a freestanding (101)-oriented tetragonal HfO₂ (P42/nmc) thin film with a thickness of 5 cation layers (top and bottom surfaces each with 4 additional O bonded as peroxide per 45 Å² in-plane cell, indices in the 3.6 × 3.6 × 5.2 Å basis) was studied in r2SCAN+rVV10 (remark: not checked against measurements; the film left that phase as it relaxed, and what it became depends on the search), where its spacing between cation layers 1 and 2 (counted from the face with the higher vacuum level) equals 3.111 Å, its spacing between cation layers 2 and 3 (counted from the face with the higher vacuum level) equals 3.081 Å, its spacing between cation layers 3 and 4 (counted from the face with the higher vacuum level) equals 3.085 Å and its spacing between cation layers 4 and 5 (counted from the face with the higher vacuum level) equals 3.245 Å.